Be5Hf (P6/mmm): theory against experiment

### Lattice constant c
| source | value | notes |
|---|---|---|
| PBEsol | 3.423 Å | calculated |
| r²SCAN | 3.436 Å | calculated |
| PBE | 3.437 Å | calculated |
| expt. | 3.465 Å | D2d |
| expt. | 3.471 Å | CaZn5 type, X-ray diffraction |

### Density
| source | value | notes |
|---|---|---|
| PBEsol | 6.181 g/cm³ | calculated |
| r²SCAN | 6.11 g/cm³ | calculated |
| PBE | 6.09 g/cm³ | calculated |
| expt. | 6.006 g/cm³ | X-ray density |

### Lattice constant a
| source | value | notes |
|---|---|---|
| PBE | 4.525 Å | calculated |
| PBEsol | 4.501 Å | calculated |
| r²SCAN | 4.516 Å | calculated |
| expt. | 4.534 Å | CaZn5 type, X-ray diffraction |
| expt. | 4.519 Å | D2d |